{"compound": "GdO2", "space_group": "C2/m", "method": "HISS", "average volume per atom [Å^3/atom]": 13.4}